- a regular Sn-Al bond with added 2 H near the interface of amorphous Al2O3 on SnO(001), 0.7 Å into the SnO from interface 1: HISS (remark: one site in one model; one charge is only metastable; the passivant doesn't stay bonded at the defect; the defect moves or rebonds away from this site; the same calculation in HSE06 missed its lab check) transition level above valence band of SnO (+2/0) 1.21 eV